First-principles data

According to DFT (r2SCAN), a Ga atom (bonded to 5 O; 3.79 Å from the defect) at an O vacancy holding two H (charge +2; as one H on metal and a hydroxyl; the missing O was bonded to 4 Ga; nearest metals Ga at 1.8 Å, Ga at 2.1 Å, Ga at 2.2 Å, Ga at 2.4 Å and Ga at 3.3 Å) in amorphous-phase Ga2O3 (remark: not checked against measurements; a learned potential made the glass; without the cell's charged background, about 0.2 eV higher per unit of positive charge; with the core hole its sign may differ) has a Ga 1s BE shift (initial state only) vs. mean Ga BE of the defect-free film of 0.29 eV and a ΔE_B(Ga 1s, initial state) with respect to the same site in the defect-free cell of 0.18 eV.

According to DFT (r2SCAN), a Ga atom (bonded to 4 O; 3.93 Å from the defect) at an O vacancy holding two H (charge 0; as two H on metals; the missing O was bonded to 1 In, 1 Ga and 1 Zn; nearest metals Ga at 1.9 Å, Zn at 2.3 Å, In at 2.5 Å, Ga at 2.8 Å and Ga at 3.1 Å) in amorphous-phase InGaZnO4 (remark: not checked against measurements; a learned potential made the glass; includes a lasting rearrangement of the glass; with the core hole its sign may differ) has a Ga 1s BE shift (initial state only) vs. mean Ga BE of the defect-free film of -0.09 eV and a ΔE_B(Ga 1s, initial state) with respect to the same site in the defect-free cell of 0.02 eV.

At the DFT (r2SCAN) level, a Ga atom (bonded to 5 O; 2.99 Å from the defect) at interstitial H (charge -1; as H on metal; nearest metals Ga at 1.6 Å, Zn at 1.7 Å, Ga at 2.5 Å, Ga at 3.0 Å and In at 3.0 Å) in a-InGaZnO (In:Ga:Zn = 2:3:1) (remark: not checked against measurements; a learned potential made the glass; usually not the lowest form at this charge; includes a lasting rearrangement of the glass; without the cell's charged background, about 0.2 eV higher per unit of positive charge; with the core hole its sign may differ) shows a Ga 1s BE shift (initial state only) vs. mean Ga BE of the defect-free film of -0.53 eV and a ΔE_B(Ga 1s, initial state) with respect to the same site in the defect-free cell of -0.08 eV.

According to DFT (r2SCAN), a Ga atom (bonded to 4 O; 3.70 Å from the defect) at an O vacancy holding one H (charge +1; as H on metal; the missing O was bonded to 1 In, 1 Ga and 1 Zn; nearest metals In at 1.8 Å, Zn at 2.5 Å, Ga at 2.6 Å, In at 3.2 Å and Zn at 3.4 Å) in a-InGaZnO (In:Ga:Zn = 1:1:4) (remark: not checked against measurements; a learned potential made the glass; without the cell's charged background, about 0.2 eV higher per unit of positive charge; with the core hole its sign may differ) has a Ga 1s BE shift (initial state only) vs. mean Ga BE of the defect-free film of 0.38 eV and a ΔE_B(Ga 1s, initial state) with respect to the same site in the defect-free cell of -0.02 eV.

At the DFT (r2SCAN) level, a Ga atom (bonded to 4 O; 3.84 Å from the defect) at interstitial H (charge -1; as H on metal; nearest metals In at 1.9 Å, In at 2.3 Å, In at 2.7 Å, In at 3.2 Å and Ga at 3.4 Å) in amorphous InGaO_x (In/Ga = 1/1) (remark: not checked against measurements; a learned potential made the glass; usually not the lowest form at this charge; without the cell's charged background, about 0.2 eV higher per unit of positive charge; with the core hole its sign may differ) shows a Ga 1s BE shift (initial state only) vs. mean Ga BE of the defect-free film of 0.54 eV and a ΔE_B(Ga 1s, initial state) with respect to the same site in the defect-free cell of -0.02 eV.

At the DFT (r2SCAN) level, a Ga atom (bonded to 4 O; 3.45 Å from the defect) at interstitial H (charge -1; as a hydroxyl; nearest metals Ga at 2.4 Å, Ga at 2.5 Å, Ga at 2.5 Å, Ga at 2.7 Å and In at 3.3 Å) in a-InGaZnO (In:Ga:Zn = 1:3:2) (remark: not checked against measurements; a learned potential made the glass; it may ionize in a larger cell; metals trap two of the electrons, and in HSE06 such forms are almost never as stable as charge +1; without the cell's charged background, about 0.2 eV higher per unit of positive charge; with the core hole its sign may differ) shows a Ga 1s BE shift (initial state only) vs. mean Ga BE of the defect-free film of 0.07 eV and a ΔE_B(Ga 1s, initial state) with respect to the same site in the defect-free cell of 0.04 eV.

According to DFT (r2SCAN), a Ga atom (with a share of the trapped electrons; neighbours O at 1.88, 1.92 and 1.96 Å; nearest metal In at 2.78 Å; 1.61 Å from the defect) at an O vacancy (charge 0; the missing O was bonded to 2 In and 1 Ga; nearest metals Ga at 1.6 Å, In at 2.0 Å, In at 2.6 Å, In at 2.9 Å and In at 3.7 Å) in amorphous InGaO_x (In/Ga = 3/1) (remark: not checked against measurements; a learned potential made the glass; with the core hole its sign may differ) has a Ga 1s BE shift (initial state only) vs. mean Ga BE of the defect-free film of 0.09 eV and a ΔE_B(Ga 1s, initial state) with respect to the same site in the defect-free cell of 0.14 eV.

According to DFT (r2SCAN), a Ga atom (with a share of the trapped electrons; neighbours O at 1.84, 1.98 and 2.01 Å; nearest metal Zn at 2.45 Å; 1.68 Å from the defect) at an O vacancy (charge 0; the missing O was bonded to 1 In, 1 Ga and 1 Zn; nearest metals Zn at 1.5 Å, Ga at 1.7 Å, In at 2.1 Å, Ga at 2.9 Å and Zn at 3.5 Å) in a-InGaZnO (In:Ga:Zn = 2:1:1) (remark: not checked against measurements; a learned potential made the glass; with the core hole its sign may differ) has a Ga 1s BE shift (initial state only) vs. mean Ga BE of the defect-free film of 0.38 eV and a ΔE_B(Ga 1s, initial state) with respect to the same site in the defect-free cell of 0.22 eV.

According to DFT (r2SCAN), a Ga atom (bonded to 5 O; 3.80 Å from the defect) at an O vacancy holding one H (charge +1; as H on metal; the missing O was bonded to 1 In, 1 Ga and 1 Zn; nearest metals Ga at 1.8 Å, In at 2.1 Å, Zn at 2.5 Å, Ga at 2.8 Å and Zn at 3.4 Å) in a-InGaZnO (In:Ga:Zn = 1:2:1) (remark: not checked against measurements; a learned potential made the glass; without the cell's charged background, about 0.2 eV higher per unit of positive charge; with the core hole its sign may differ) has a Ga 1s BE shift (initial state only) vs. mean Ga BE of the defect-free film of -0.26 eV and a ΔE_B(Ga 1s, initial state) with respect to the same site in the defect-free cell of 0.04 eV.

According to DFT (r2SCAN), a Ga atom (neighbours O at 1.84, 1.84 and 1.88 Å; H at 1.55 Å; nearest metal Zn at 3.01 Å; 1.55 Å from the defect) at an O vacancy holding one H (charge -1; as H on metal; the missing O was bonded to 2 Ga and 2 Zn; nearest metals Ga at 1.4 Å, Ga at 1.7 Å, Ga at 2.1 Å, Ga at 3.0 Å and Ga at 3.6 Å) in amorphous GaZnO_x (Ga/Zn = 5/1) (remark: not checked against measurements; a learned potential made the glass; metals trap two of the electrons, and in HSE06 such forms are almost never as stable as charge +1; without the cell's charged background, about 0.2 eV higher per unit of positive charge; with the core hole its sign may differ) has a Ga 1s BE shift (initial state only) vs. mean Ga BE of the defect-free film of -0.12 eV and a ΔE_B(Ga 1s, initial state) with respect to the same site in the defect-free cell of -0.31 eV.

According to DFT (r2SCAN), a Ga atom (bonded to 6 O; to 5 O without the defect; 2.44 Å from the defect) at interstitial H (charge +1; as a hydroxyl; nearest metals Ga at 2.3 Å, Ga at 2.4 Å, Ga at 2.6 Å, Zn at 2.7 Å and In at 2.7 Å) in amorphous In-Ga-Zn oxide (In:Ga:Zn = 2:2:1) (remark: not checked against measurements; a learned potential made the glass; without the cell's charged background, about 0.2 eV higher per unit of positive charge; with the core hole its sign may differ) has a Ga 1s BE shift (initial state only) vs. mean Ga BE of the defect-free film of -0.10 eV and a ΔE_B(Ga 1s, initial state) with respect to the same site in the defect-free cell of -0.12 eV.

At the DFT (r2SCAN) level, a Ga atom (bonded to 4 O; 2.37 Å from the defect) at interstitial H (charge -1; as a hydroxyl; nearest metals Ga at 2.4 Å, In at 2.4 Å, Ga at 2.4 Å, In at 2.7 Å and Ga at 2.7 Å) in amorphous InGaO_x (In/Ga = 2/1) (remark: not checked against measurements; a learned potential made the glass; the structure isn't a minimum in HSE06; metals trap two of the electrons, and in HSE06 such forms are almost never as stable as charge +1; without the cell's charged background, about 0.2 eV higher per unit of positive charge; with the core hole its sign may differ) shows a Ga 1s BE shift (initial state only) vs. mean Ga BE of the defect-free film of 0.57 eV and a ΔE_B(Ga 1s, initial state) with respect to the same site in the defect-free cell of 0.26 eV.

According to DFT (r2SCAN), a Ga atom (bonded to 5 O; 3.63 Å from the defect) at interstitial H (charge -1; as a hydroxyl; nearest metals Zn at 2.3 Å, Zn at 2.4 Å, Ga at 2.4 Å, Zn at 2.7 Å and Zn at 2.9 Å) in a-InGaZnO (In:Ga:Zn = 1:3:6) (remark: not checked against measurements; a learned potential made the glass; metals trap two of the electrons, and in HSE06 such forms are almost never as stable as charge +1; without the cell's charged background, about 0.2 eV higher per unit of positive charge; with the core hole its sign may differ) has a Ga 1s BE shift (initial state only) vs. mean Ga BE of the defect-free film of 0.16 eV and a ΔE_B(Ga 1s, initial state) with respect to the same site in the defect-free cell of 0.09 eV.

At the DFT (r2SCAN) level, a Ga atom (bonded to 5 O; 3.97 Å from the defect) at interstitial H (charge -1; as H on metal; nearest metals Ga at 1.7 Å, Ga at 1.8 Å, Ga at 2.3 Å, Ga at 2.8 Å and In at 3.3 Å) in amorphous In-Ga oxide (In:Ga = 1:5) (remark: not checked against measurements; a learned potential made the glass; usually not the lowest form at this charge; without the cell's charged background, about 0.2 eV higher per unit of positive charge; with the core hole its sign may differ) shows a Ga 1s BE shift (initial state only) vs. mean Ga BE of the defect-free film of -0.53 eV and a ΔE_B(Ga 1s, initial state) with respect to the same site in the defect-free cell of -0.03 eV.

According to DFT (r2SCAN), a Ga atom (bonded to 4 O; 3.86 Å from the defect) at interstitial H (charge -1; as H on metal; nearest metals In at 1.9 Å, In at 2.0 Å, Zn at 2.8 Å, In at 2.9 Å and Ga at 3.2 Å) in a-InGaZnO (In:Ga:Zn = 1:4:1) (remark: not checked against measurements; a learned potential made the glass; usually not the lowest form at this charge; without the cell's charged background, about 0.2 eV higher per unit of positive charge; with the core hole its sign may differ) has a Ga 1s BE shift (initial state only) vs. mean Ga BE of the defect-free film of 0.02 eV and a ΔE_B(Ga 1s, initial state) with respect to the same site in the defect-free cell of -0.13 eV.

According to DFT (r2SCAN), a Ga atom (bonded to 4 O; 3.15 Å from the defect) at an O vacancy holding one H (charge -1; as H on metal; the missing O was bonded to 2 In and 1 Ga; nearest metals In at 1.9 Å, In at 2.1 Å, Ga at 2.9 Å, In at 3.1 Å and Ga at 3.2 Å) in amorphous In-Ga-Zn oxide (In:Ga:Zn = 4:2:3) (remark: not checked against measurements; a learned potential made the glass; it may ionize in a larger cell; metals trap two of the electrons, and in HSE06 such forms are almost never as stable as charge +1; includes a lasting rearrangement of the glass; without the cell's charged background, about 0.2 eV higher per unit of positive charge; with the core hole its sign may differ) has a Ga 1s BE shift (initial state only) vs. mean Ga BE of the defect-free film of -0.11 eV and a ΔE_B(Ga 1s, initial state) with respect to the same site in the defect-free cell of 0.00 eV.

At the DFT (r2SCAN) level, a Ga atom (bonded to 4 O; 2.90 Å from the defect) at an O vacancy holding one H (charge +1; as H on metal; the missing O was bonded to 1 In, 1 Ga and 2 Zn; nearest metals Zn at 2.0 Å, Zn at 2.0 Å, In at 2.5 Å, Ga at 2.9 Å and Ga at 3.2 Å) in amorphous In-Ga-Zn oxide (In:Ga:Zn = 3:1:2) (remark: not checked against measurements; a learned potential made the glass; without the cell's charged background, about 0.2 eV higher per unit of positive charge; with the core hole its sign may differ) shows a Ga 1s BE shift (initial state only) vs. mean Ga BE of the defect-free film of 0.13 eV and a ΔE_B(Ga 1s, initial state) with respect to the same site in the defect-free cell of -0.08 eV.